Computed values

Au1 Rb1 S2 Zn1 (space group Cmme, No. 67) by r2SCAN+rVV10 -> a-axis hole effective mass 0.17 m_e, m$_h$* along c 2.6 m_e, hole effective mass along [010] 4.3 m_e
C$_{10}$H$_8$Br$_2$N$_2$Pb (space group C2/c, No. 15) by r2SCAN+rVV10 -> hole mass 10° off [101] 2.0 m_e, hole effective mass along [010] 3.2 m_e, hole mass 26° off [10$\bar{1}$] 4.6 m_e
Li1 Mo1 O4 Ti1 (space group Cmcm, No. 63) by r2SCAN+U -> hole effective mass along [010] 4.1 m_e, m$_h$* along c 4.8 m_e, a-axis hole effective mass 5.0 m_e
H2 O6 P2 Zr1 (space group P$\bar{3}$, No. 147) by r2SCAN+rVV10 -> effective mass of holes in the a–b plane 2.0 m_e, m$_h$* along c 18 m_e
microcline (KAlSi$_3$O$_8$) by DFT (r2SCAN) -> hole mass 5° off [111] 2.5 m_e, hole mass 13° off [1$\bar{1}$$\bar{1}$] 16 m_e
Cu1 Se3 Sn1 Y1 (space group P2$_1$/m, No. 11) by r2SCAN+rVV10 -> hole effective mass along [010] 0.73 m_e, hole effective mass at 15° from the normal to the ab plane 3.6 m_e, hole band mass in a direction inclined at 15° to [100] 5.6 m_e
Al1 Li3 O4 Rb2 (space group Ibam, No. 72) by DFT (r2SCAN) -> hole effective mass along [010] 1.7 m_e, a-axis hole effective mass 3.3 m_e, m$_h$* along c 4.6 m_e
F2 I4 Rb2 U1 (space group C2/m, No. 12) by r2SCAN+U -> hole effective mass along [010] 1.4 m_e, hole effective mass at 29° from the normal to the ab plane 2.8 m_e, hole mass 3° off [10$\bar{1}$] 5.8 m_e
Bi1 Mn2 O6 Tl1 (space group R3, No. 146) by r2SCAN+U -> effective mass of holes in the a–b plane 0.47 m_e, m$_h$* along c 0.90 m_e
Ca1 Cl6 Mg1 Tl2 (space group C2/m, No. 12) by r2SCAN+rVV10 -> hole effective mass along [010] 1.9 m_e, effective hole mass along a direction tilted 17° from the normal to the b–c plane 2.6 m_e, hole effective mass at 17° from the c axis 4.4 m_e
Ge1 K2 O3 (space group Cmc2$_1$, No. 36) by DFT (r2SCAN) -> m$_h$* along c 15 m_e, a-axis hole effective mass 18 m_e, hole effective mass along [010] 38 m_e
Ge7 Si9 (space group P1, No. 1) by DFT (r2SCAN) -> hole effective mass along [010] 0.16 m_e, a-axis hole effective mass 0.30 m_e, m$_h$* along c 0.68 m_e
Ag3 F1 Se1 (space group R3, No. 146) by DFT (r2SCAN) -> effective mass of holes in the a–b plane 1.0 m_e, m$_h$* along c 0.56 m_e
C$_{12}$H$_{13}$CsO$_9$ (space group P$\bar{1}$, No. 2) by r2SCAN+rVV10 -> hole effective mass along [101] 8.8 m_e, m$_h$* (16° from b*) 18 m_e
K3 Nb1 Pb2 S6 (space group C2/m, No. 12) by r2SCAN+rVV10 -> hole effective mass along [010] 0.21 m_e, a-axis hole effective mass 0.28 m_e
Sr2CuO2Cl2 (space group I4/mmm) by DFT (r2SCAN) -> effective mass of holes in the a–b plane 0.39 m_e